Calculations on the potassium terbium oxide KTbO2 (R-3m) with HSE06 yield an εs of 14.2.